{"compound": "ThNiSi(1 0 0) slab", "space_group": "I41md", "system": "thickness t = 8.1 Å", "method": "DFT-r2SCAN", "E_vac − EF [eV]": 3.7}
{"compound": "InAl4P5", "space_group": "I-4", "method": "DFT-PBEsol", "remark": "doubtful", "average electron effective mass [m_e]": 0.33}
{"compound": "Mn2HfWO8(0 1 0) slab", "space_group": "Cmmm", "system": "thickness t = 7.0 Å", "method": "DFT-PBEsol", "remark": "not the ground state", "valence band maximum below the vacuum level [eV]": 6.2}
{"compound": "MgBe2Te3(0 1 0) slab", "space_group": "Cc", "system": "thickness t = 12.6 Å", "method": "DFT-HSE06", "mean nearest-neighbor separation [Å]": 2.466, "separation of the film's two opposite outermost atomic planes [Å]": 10.79, "separation of the closest pair of atoms [Å]": 2.352}
{"compound": "TaWMo2Se8", "space_group": "Cm", "method": "GFN1-xTB (tight binding)", "electronic DOS in a window of about ±0.4 eV centered on the Fermi energy [states/eV per atom]": 0.393}
{"compound": "chalcopyrite magnesium silicon arsenide", "system": "Se_Si, 1 out of 8", "method": "PET-OMat-S (machine-learned potential)", "substitution energy E_sub [eV]": 1.8}
{"compound": "Sr2TlInI6", "space_group": "R3", "system": "V_Sr^{×} (site 1 of 2), 30-atom host supercell, chemical potentials taken from the elemental phases", "method": "DFT-r2SCAN", "defect formation enthalpy ΔHf [eV]": 4.9}
{"compound": "CoNiZnGe", "space_group": "F-43m", "system": "Ge_Co^{×}, 32-atom supercell", "method": "DFT-PBEsol", "electronic DOS in a window of about ±0.4 eV centered on the Fermi energy [states/eV per atom]": 0.647, "highest spin moment of any atom [μ_B]": 0.000}
{"compound": "RuIr2Co2", "system": "film, in (0001) orientation,, ca. 10 Å thick, in the ordered crystal's own setting, outermost Ir sites occupied by Cu", "method": "DFT-r2SCAN", "remark": "doubtful", "E_vac − EF [eV]": 4.4}
{"compound": "GaAl5", "space_group": "P-6m2", "method": "optB88-vdW", "remark": "doubtful", "electronic DOS in a window of about ±0.2 eV centered on the Fermi energy [states/eV per atom]": 0.374}
{"compound": "Ga3SeS2", "space_group": "Cm", "system": "two-dimensional (2D) nanosheet, layer count 2", "method": "HISS", "calculated band-gap energy [eV]": 3.1}
{"compound": "La2Ir4GaAs3", "space_group": "P-4m2", "system": "V_Ir^{×} (site 3 of 3), 30-atom supercell", "method": "vdW-DF2", "electronic DOS in a window of about ±0.4 eV centered on the Fermi energy [states/eV per atom]": 0.586}
{"compound": "NbVO5", "space_group": "Pnma", "system": "Zr substituting for Nb, 1 in 4", "method": "DFT-PBEsol", "substitution energy E_sub [eV]": 0.4}
{"compound": "LiZrRhPb", "space_group": "F-43m", "method": "DFT-PBEsol", "enthalpy of formation [eV atom⁻¹]": -0.6}
{"compound": "alpha-ferrous sulfate", "system": "V_O^{×} (2-fold site), 36-atom supercell", "method": "HISS", "calculated gap between the highest occupied and lowest unoccupied levels [eV]": 5.132, "net μ_spin per cell [μ_B]": 24, "highest spin moment of any atom [μ_B]": 3.613}
{"compound": "Ti10AuSb5", "space_group": "C2", "method": "DFT-r2SCAN", "electronic DOS in a window of about ±0.4 eV centered on the Fermi energy [states/eV per atom]": 0.840}
{"compound": "Ag5Au3Al6", "space_group": "Amm2", "method": "DFT-PBEsol", "density [g/cm3]": 9.498, "mean nearest-neighbor separation [Å]": 2.680, "lattice parameter along the a axis [Å]": 4.830, "cell length b [Å]": 4.830, "length of lattice vector c [Å]": 19.37, "mean Au–neighbor distance (10 nearest neighbors) [Å]": 2.790}
{"compound": "Zr3Ni4Sb2As2", "space_group": "Fmm2", "system": "neutral As vacancy, 33-atom cell", "method": "r2SCAN+rVV10", "remark": "doubtful", "net μ_spin per cell [μ_B]": 0.926}
{"compound": "CoNi5", "space_group": "P2/m", "system": "(001) surface, 6.0 Å film", "method": "PBEsol+SOC", "E_vac − EF [eV]": 5.1}
{"compound": "Zn3Mo2O9", "space_group": "P21/m", "system": "Cd_Mo (site 2 of 2), 1 out of 4", "method": "DFT-PBEsol", "net μ_spin per cell [μ_B]": 4, "highest spin moment of any atom [μ_B]": 0.816}
{"compound": "Pd2CuAl4", "space_group": "P4/mmm", "system": "Ge substituting for Al, 1 in 16", "method": "DFT-HSE06", "electronic DOS in a window of about ±0.4 eV centered on the Fermi energy [states/eV per atom]": 0.245}
{"compound": "HgZnTe2", "space_group": "Pmn21", "system": "(100) surface, 4.4 Å film", "method": "DFT-HSE06", "calculated band-gap energy [eV]": 2.5}
{"compound": "Hf2SnSe6", "system": "V substituting for Sn in a sheet, 1 in 4", "method": "DFT-PBEsol", "remark": "doubtful: the moment doesn't fit the electron count, so bands are partly filled on this k-mesh", "net μ_spin per cell [μ_B]": 1.123, "highest spin moment of any atom [μ_B]": 1.221}
{"compound": "KPbP", "space_group": "P63mc", "method": "MS-PBEl", "remark": "doubtful: it includes the strain energy of another functional's geometry", "enthalpy of formation [eV atom⁻¹]": -0.3}